Simulation summary

a-SiO2 with an areal fluorine density of 4.1×10¹⁴ cm⁻², ligand transfer F* + SiCl4 → Cl* + SiFCl3, which hands Cl to a top Si atom (originally bonded to 3 O and 1 F), 1.45 nm² surface cell | transition-state theory on rev-vdW-DF2//r2SCAN+rVV10 (remark: r2SCAN+rVV10 missed its lab check on barriers; one patch of a glass that a learned potential made) | log10 of the pseudo-first-order rate constant in s⁻¹ per free site, from the gas at 1 Torr and 150 °C: -18.8 | log10 of the pseudo-first-order rate constant in s⁻¹ per free site, from the gas at 1 Torr and 250 °C: -15.0 | log10 of the pseudo-first-order rate constant in s⁻¹ per free site, from the gas at 1 Torr and 350 °C: -12.4 | log10 of the kinetic constant in s⁻¹ for the adsorbed molecule passing over the barrier at 150 °C: -12.4 | log10 of the kinetic constant in s⁻¹ for the adsorbed molecule passing over the barrier at 250 °C: -7.8 | log10 of the kinetic constant in s⁻¹ for the adsorbed molecule passing over the barrier at 350 °C: -4.6